Calculated properties

wurtzite gallium nitride, Zn–B defect pair (Zn_Ga–B_Ga), charge 0, spin 1/2, about C1 symmetry, nucleus: Ga with 4 N at 1.89 to 1.95 Å, 1.94 Å from the atom with the most spin by DD-PBE0 on HSE06 geometries (remark: the isotropic part lacks core polarization) => isotropic hyperfine parameter a(⁶⁹Ga) -92.6 MHz, Ga-69 dipolar hyperfine constant A_dip (A∥ = A_iso + 2A_dip) 1.04 MHz